We ran HSE06 on the (001) surface plane of zirconium telluride (Zr5Te4) (I4/m) (5.7 Å thick film) (remark: doubtful: it includes the strain energy of another functional's geometry) and found that its surface energy γ is 1.09 J m⁻². When the (110) surface plane of Zr-V-Ru compound ZrV2Ru3 (P4/mmm) (6.3 Å thick film) is calculated with LDA (remark: doubtful: it includes the strain energy of another functional's geometry), the surface energy γ is 2.96 J m⁻². We ran HSE06 on the (11-20) surface plane of AlB2-type uranium diboride (10.7 Å thick film) (remark: doubtful: it includes the strain energy of another functional's geometry) and found that its surface energy γ is 3.30 J m⁻². When the (11-20) surface plane of silver aluminum selenide (P3m1) (5.6 Å thick film) is calculated with r2SCAN, the surface energy γ is 0.41 J m⁻².